First-principles data

With r2SCAN on r2SCAN+rVV10 geometries, we obtain for reacted SiHCl3 (split into Cl2HSi (on O) and Cl (on Al)) on amorphous Al<sub>2</sub>O<sub>3</sub> with 7.2 F atoms/nm² (adsorbed at an areal density of 0.90/nm²) (remark: one small patch, and a learned potential made the glass; the surface is metastable, as it has a lower form; other products may be lower) an E<sub>vac</sub>(with adsorbate) − E<sub>vac</sub>(without adsorbate) of 0.52 eV.
Calculations on the adsorbed product of the step O-H* + O-MoCl4* → (O)2MoCl3* + HCl (earlier: MoCl5 binds at O-H and loses Cl as HCl) on a-SiO<sub>2</sub> with OH coverage of 4.1 nm⁻² (adsorbed at an areal density of 0.69/nm²) with r2SCAN on r2SCAN+rVV10 geometries (remark: one small patch, and a learned potential made the glass; the surface is metastable, as it has a lower form; the product may have lower forms) yield an E<sub>vac</sub>(with adsorbate) − E<sub>vac</sub>(without adsorbate) of 0.12 eV.
With r2SCAN on r2SCAN+rVV10 geometries, we obtain for intact adsorbed MoF6 on aminated monoclinic HfO<sub>2</sub>(001) (bridging NH<sub>2</sub>: 3.8 nm⁻², bridging OH: 3.8 nm⁻²) (adsorbed at an areal density of 0.95/nm²) (remark: the surface is metastable, as it has a lower form; at best metastable, as a reacted form is lower) an E<sub>vac</sub>(with adsorbate) − E<sub>vac</sub>(without adsorbate) of 1.24 eV.